Task: estimate the r2SCAN+rVV10 result for wurtzite AlN alloyed with Zn and Mo at 37.5% and 12.5% of the cation sites, respectively (stress-free, one quasi-random Al24Zn18Mo6N48 cell) (remark: not checked against measurements; only r2SCAN+rVV10 found the lowest electronic state; an electronic state is unsure).
Answer: a-axis lattice parameter 3.201 Å and c-axis length 5.101 Å

Task: estimate the r2SCAN-D4/SMD//B3LYP-D4 result for the aqueous cleavage of the Si-N bond of Si(NH2)3-NHSiH3 (a cluster model of silicon nitride) by HF with H3PO4 (3 further explicit waters, etchant at 1 mol/L, its parts already together, associative path) (remark: this method missed its lab check).
Answer: Gibbs free energy of TS5 (H transfer) relative to the separated reactants at 25 °C -124.6 kJ/mol, Gibbs free energy of the fifth intermediate (adduct) relative to the separated reactants at 25 °C -129.8 kJ/mol, G(TS6, Si-N breaking) − G(separated reactants) at 25 °C -91.8 kJ/mol and Gibbs free energy change from the separated reactants to the product complex at 25 °C -140.9 kJ/mol